According to optB88-vdW//rev-vdW-DF2, the elementary step cyclo[C(CCH₃)CHCH(O)CHCH]* → cyclo[C(CCH₂)CHCH(O)CHCH]* + H* on the Ru(101̄1) surface (remark: the same calculation in rev-vdW-DF2 missed its lab check) has an activation energy from the adsorbed reactant of 0.40 eV.